Calculated properties

Task: estimate the r2SCAN with half a core hole result for an O atom (neighbours Ga at 1.89 Å (which has 5 O), Zn at 1.91 Å (4 O), In at 2.02 Å (5 O)) in amorphous InGaZnO4 (defect-free, quenched sample 7, 1 eV broadening, energy scale calibrated to ZnO's measured peak) (remark: not checked against measurements; a learned potential made the glass).
Answer: peak cross-section of the O K-edge absorption (1st of 3 peaks) 0.70 Mb, peak cross-section of the O K-edge absorption (2nd of 3 peaks) 0.95 Mb and peak cross-section of the O K-edge absorption (3rd of 3 peaks) 1.03 Mb